Calculated properties

* hydroxylated m-HfO2(-111) with 2.3 terminal and 2.3 bridging OH per nm², reaction O-H* + NbCl5 → O-NbCl4* + HCl (first ligand exchange), slab area 1.31 nm² per cell: r2SCAN+rVV10 (remark: includes a rearrangement of the surface; other bonds change too) change in zero-point energy upon adsorption, before any reaction 0.03 eV